Computed values

Crystal; Space group; System; Method; Remark; Result
Sn3GeS8; -; nanosheet; GGA-PBE; -; reciprocal of the direction-averaged inverse hole effective mass 0.439 m_0
ZnCd3Se2Te2; Cm, No. 8; under uniaxial strain of -3% in the [001] direction; GGA-PBE; -; "reciprocal of the direction-averaged inverse hole effective mass 0.149 m_0; strain-induced change in total energy 3.927 meV atom⁻¹; uniaxial stress (+ tensile, − compressive) -1.262 GPa"
SnSi5C6; P3m1, No. 156; -; GFN1-xTB (tight binding); -; reciprocal of the direction-averaged inverse hole effective mass 1.555 m_0
Nb2AlScO8; Cm, No. 8; at the lattice parameters of LuAlNb2O8; GGA-PBE; doubtful; reciprocal of the direction-averaged inverse hole effective mass 5.185 m_0
WCrSe4; P-6m2; -; rev-vdW-DF2; -; reciprocal of the direction-averaged inverse hole effective mass 1.401 m_0
Na2TeCl3Br3; R3m, No. 160; -; GGA-PBEsol; -; reciprocal of the direction-averaged inverse hole effective mass 1.489 m_0
SnSi3O8; Pmm2, No. 25; -; r²SCAN; -; "reciprocal of the direction-averaged inverse hole effective mass 1.380 m_0; energy difference ΔE with respect to the Immm ordered configuration 20.08 meV atom⁻¹"
Cd2SSe; Cm, No. 8; +3% shear deformation between [100] and [010]; r²SCAN; -; "reciprocal of the direction-averaged inverse hole effective mass 0.339 m_0; strain-induced change in total energy 1.086 meV atom⁻¹; shear stress 0.424 GPa"
montroydite (HgO); -; -; r²SCAN+D3(BJ); -; reciprocal of the direction-averaged inverse hole effective mass 1.256 m_0
LiC; Immm, No. 71; (010)-plane biaxial strain: +3%, cell clamped out of plane; GLLB-SC; doubtful: the differences between the cells may be largely numerical noise or rounding; reciprocal of the direction-averaged inverse hole effective mass 1.831 m_0
GeBi2S2Te2; R3m, No. 160; -; rVV10; -; reciprocal of the direction-averaged inverse hole effective mass 0.510 m_0
HInO2; Pmn21; -3.6% biaxial strain in the (001) plane, other dimensions held; GGA-PBEsol; doubtful; reciprocal of the direction-averaged inverse hole effective mass 1.447 m_0